Q: What does HSE06 hybrid DFT give for a Si dangling bond (backed by three Si) near the interface of Hf0.5Zr0.5O2/SiO2 on Si(001) (0.7 Å into the Si from interface 4, the lower (001) face of Si against SiO2, Fermi level at the VBM of Si, against H2 molecules) (remark: one site in one model; not checked against measurements)?
A: The formation energy of the defect in charge state +1 relative to the same site passivated by hydrogen is 1.12 eV, the formation energy of the defect in charge state 0 relative to the same site passivated by hydrogen is 1.04 eV and the formation energy of the defect in charge state -1 relative to the same site passivated by hydrogen is 1.82 eV.

Q: What does ωB97M-V without VV10//ωB97X-D3(BJ) give for gaseous CuEt (name: ethylcopper) (remark: not checked against measurements)?
A: The static electronic polarizability (αxx + αyy + αzz)/3 is 8.91 Å3.

Task: estimate the r2SCAN meta-GGA result for an O atom (neighbours Zn at 2.03 Å (which has 4 O), Zn at 2.09 Å (4 O), In at 2.20 Å (4 O), In at 2.20 Å (6 O); 4.89 Å from the defect) at an O vacancy holding one H (charge 0; as H on metal; the missing O was bonded to 2 In and 1 Zn; nearest metals Zn at 1.8 Å, In at 2.1 Å, In at 2.3 Å, In at 3.4 Å and Zn at 3.4 Å) in amorphous mixed oxide of indium, gallium and zinc in the atomic proportions 2:1:3 (remark: not checked against measurements; a learned potential made the glass; it may ionize in a larger cell; this form is never the stable one in HSE06).
Answer: isotropic ¹⁷O hyperfine constant a_iso -56.7 MHz, principal ¹⁷O hyperfine coupling constant of smallest magnitude -46.6 MHz, intermediate-magnitude principal value of the ¹⁷O hyperfine tensor -46.9 MHz and largest-magnitude principal value of the ¹⁷O hyperfine tensor -76.7 MHz

Task: estimate the ωB97X-D3(BJ) result for the encounter complex for gas-phase conversion of SiH2I2 and AlH3 into SiH3I and AlH2I by ligand exchange (singlet state).
Answer: Si-I bond length (bond that breaks during the reaction) 2.45 Å, Mayer bond index of the Si-I bond that the reaction cleaves 1.03, Al-H bond length (bond that breaks during the reaction) 1.60 Å, Mayer bond index of the Al-H bond that the reaction cleaves 0.86, r(Si–H) for the bond made in the reaction 2.65 Å and Mayer bond order (MBO) of the Si–H bond created during the reaction 0.08